Calculated properties

the reaction Ru(dmpd)2* → Ru(dmpd)* + dmpd* on Ru(10-15) precovered with 1.2 dmpd per nm² (1.69 nm² cell, dmpd: 2,4-dimethylpentadienyl) was studied in harmonic transition-state theory on r2SCAN+rVV10//rev-vdW-DF2 (remark: the same calculation in rev-vdW-DF2 missed its lab check on clean surfaces' barriers; an adsorbed state may be short-lived; a lower path may have been missed; the saddle is mainly another motion than the bond's breaking; may be too fast, as any rise to the separated fragments isn't counted; DFT didn't follow the whole path), where its log₁₀ of the forward rate constant k_f (s⁻¹) at 200 °C equals 9.1, its log₁₀ of the forward rate constant k_f (s⁻¹) at 300 °C equals 9.9 and its log₁₀ of the forward rate constant k_f (s⁻¹) at 400 °C equals 10.5.

the surface reaction Al(C2H5)F2_ads → AlF2_ads + C2H5_ads on NiAl(100), Al termination was studied in harmonic transition-state theory on rev-vdW-DF2 (remark: this method missed its lab check on barriers), where its log₁₀ of the forward rate constant k_f (s⁻¹) at 200 °C equals 7.2, its log₁₀ of the forward rate constant k_f (s⁻¹) at 300 °C equals 8.1, its log₁₀ of the forward rate constant k_f (s⁻¹) at 400 °C equals 8.8, its log10 k_b (s⁻¹ per site, unit coverages) at 300 °C equals 8.0 and its log₁₀ of the surface reaction probability per collision from the gas phase at 300 °C equals 0.0.

Within harmonic transition-state theory on r2SCAN+rVV10//rev-vdW-DF2, the reaction IrO(EtCp)* → Ir(EtCp)* + O* on Ir(111) (remark: the same calculation in rev-vdW-DF2 missed its lab check on barriers; an adsorbate's ring lies on the surface, and has nearly left its metal) is found to have a log₁₀ of the forward rate constant k_f (s⁻¹) at 200 °C of 8.5, a log₁₀ of the forward rate constant k_f (s⁻¹) at 300 °C of 9.5 and a log₁₀ of the forward rate constant k_f (s⁻¹) at 400 °C of 10.2.

Within harmonic transition-state theory on optB88-vdW//rev-vdW-DF2, the reaction Ru(EtCp)2* → Ru(cyclo[C(CHCH3)CHCHCHCH])(EtCp)* + H* on Al-terminated RuAl(100) precovered with 13.6 H per nm² (slab cell with a surface area of 1.61 nm²) (remark: the same calculation in rev-vdW-DF2 missed its lab check on clean surfaces' barriers; may be too fast, as any rise to the separated fragments isn't counted) is found to have a log₁₀ of the forward rate constant k_f (s⁻¹) at 200 °C of 2.9, a log₁₀ of the forward rate constant k_f (s⁻¹) at 300 °C of 4.6 and a log₁₀ of the forward rate constant k_f (s⁻¹) at 400 °C of 5.8.